Simulation summary

LAK on r2SCAN geometries run on amorphous multicomponent oxide with In, Ga and Zn cations in a mole ratio of 2:1:2, In atom (with a share of the trapped electrons; neighbours O at 2.12, 2.22 and 2.29 Å; nearest metal Ga at 2.73 Å; 1.62 Å from the defect) at an O vacancy holding one H (charge -1; as H on metal; the missing O was bonded to 2 In and 1 Ga; nearest metals Ga at 1.6 Å, In at 1.6 Å, In at 2.8 Å, Ga at 3.2 Å and Zn at 3.5 Å) (remark: such values missed their lab check, which had only other elements; a learned potential made the glass; it may ionize in a larger cell; metals trap two of the electrons, and in HSE06 such forms are almost never as stable as charge +1) finished: quadrupole coupling C_Q of ¹¹⁵In = -408 MHz, field-gradient asymmetry η = 0.21
r2SCAN with semicore states run on melt-quenched amorphous InGaZnO4 (quench rate 3 K/ps), In atom (bonded to 6 O at 2.12 to 2.24 Å), defect-free, quenched sample 6 (remark: such values missed their lab check, which had only other elements; a learned potential made the glass; the sign means little, as η is near 1) finished: quadrupole coupling C_Q of ¹¹⁵In = 99 MHz
r2SCAN with semicore states run on amorphous multicomponent oxide with In, Ga and Zn cations in a mole ratio of 5:1:6, In atom (bonded to 5 O at 2.05 to 2.31 Å), defect-free, quenched sample 5 (remark: such values missed their lab check, which had only other elements; a learned potential made the glass) finished: quadrupole coupling C_Q of ¹¹⁵In = -251 MHz
LAK on r2SCAN geometries run on amorphous In-Ga oxide (In:Ga = 1:2), In atom (bonded to 5 O and 1 H; to 5 O without the defect; 1.94 Å from the defect) at an O vacancy holding one H (charge -1; as H on metal; the missing O was bonded to 2 Ga; nearest metals Ga at 1.4 Å, Ga at 1.7 Å, Ga at 2.6 Å, In at 2.9 Å and In at 3.5 Å) (remark: such values missed their lab check, which had only other elements; a learned potential made the glass; metals trap two of the electrons, and in HSE06 such forms are almost never as stable as charge +1) finished: quadrupole coupling C_Q of ¹¹⁵In = -206 MHz